Within rev-vdW-DF2, HCN(ads) → CH(ads) + N(ads) on Al-terminated NiAl(100) is found to have a C-N distance in the transition state (breaking bond) of 2.27 Å, a magnitude of the transition state's imaginary frequency (rigid slab) of 321 cm-1, a net Bader charge on the adsorbate in the transition state of -3.18 e and a zero-point correction to the forward barrier of -0.07 eV.